Calculated properties

TlGaTi2S6 in Pmm2; DFT (PBEsol); a-axis lattice constant 4.785 Å; theoretical density 4.111 g/cm³